DFT results

We ran LDA on boron in silicon (001) strained by −4% and exposed to iodine at Δμ = −0.35 eV and found that its surface formation energy is 0.574 J m⁻², its average surface stress σ<sub>s</sub> is -0.0527 N/m, its margin to a phase boundary is 0.69 eV and its segregation energy E<sub>seg</sub> is 0.197 eV.
We ran DFT (r2SCAN) on silicon in germanium (001) strained by +1% and exposed to iodine at Δμ = −0.39 eV and found that its surface formation energy is 0.686 J m⁻², its margin to a phase boundary is 0.32 eV and its segregation energy E<sub>seg</sub> is -0.0975 eV.